Computed values

At the HSE06 level, the (11-20) facet of LaZnPS in R-3m, no. 166 (t<sub>film</sub> = 4.3 Å) shows an ionization potential of 5.1 eV.
According to HSE12s, the (11-20) facet of Co<sub>2</sub>AgCu in R3m, no. 160 (t<sub>film</sub> = 7.8 Å) has a computed E<sub>gap</sub> of 0.0 eV.
At the PBEsol level, a neutral vacant Ca site (next to 3 Ca, 1 In and 12 Rh) in Ca<sub>3</sub>Rh<sub>8</sub>In in Cm, no. 8 (supercell size: 36 atoms) shows a DOS within ~0.4 eV of E<sub>F</sub> of 1.084 states/eV per atom.
According to r2SCAN+rVV10, the (100) facet of Sc<sub>2</sub>MnRh<sub>3</sub> in Cmmm, no. 65 (t<sub>film</sub> = 8.7 Å) has a computed E<sub>gap</sub> of 0.0 eV.